DFT results

Formula, Symmetry, Functional, Remark, Effective mass of electrons [m_e]
orthorhombic LaMoN₃, Cmcm, r2SCAN+SOC, -, 1.18
ZnHfN2, I41/amd, PBEsol, -, 0.39
monoclinic Cs₂Li₂ThO₄, C2/m, HLE16, doubtful, 6.74
tetragonal InAlGa₂Sb₄, I4̄, r²SCAN, -, 0.04
cubic Ba₂GaSbO₆, Fm3̄m, PBEsol, -, 0.13
rhombohedral Ag₈SF₆, R3̄, r2SCAN+rVV10, doubtful: the gap is so narrow that the bands may be inverted, 0.36
MgCrO4, I41/amd, r²SCAN, -, 1.55
rhombohedral PbHgZn₂S₄, R3m, LDA, -, 0.64
InAl4P5, I-4, PBEsol, doubtful, 0.33
trigonal ScCu₃Ga₂O₆, P3̄m1, r²SCAN, -, 0.51
trigonal CsNaSeF₆, P312, TASK, doubtful, 3.89
triclinic Al₄Se₃SCl₄, P1, vdW-DF-cx, doubtful, 0.46
tetragonal Cs₂SCl₄IBr, I4mm, PBEsol, -, 0.40
tetragonal Ca₄AsSeSCl, I4̄m2, PBEsol, doubtful, 0.39
Sn2Ge2S2TeSe, Pm, r2SCAN+rVV10, -, 0.32
orthorhombic Ag₂Sc₄BiAsSe₄, C222, MS0, -, 1.07
monoclinic MgPb₃Sn₂Te₆, C2/m, PBEsol, doubtful, 0.19
CdHfN2, I-42d, LAK, -, 0.48
trigonal Sn₄HfS₄Se₆, P3m1, LDA, -, 0.40
monoclinic Ca₂LaTaO₆, C2/m, r²SCAN, -, 0.81
orthorhombic KRbNa₂Cd₂Te₄, C222, PBEsol, -, 0.14
monoclinic Sr₂As₂O₂Te₂Se, C2/m, r²SCAN, doubtful, 0.35
hexagonal AgLa₂C₃O₉F, P6̄m2, PBEsol, doubtful: two programs disagree under PBEsol, 0.80
tetragonal BaSrZr₂O₆, I4̄2m, r²SCAN, -, 0.70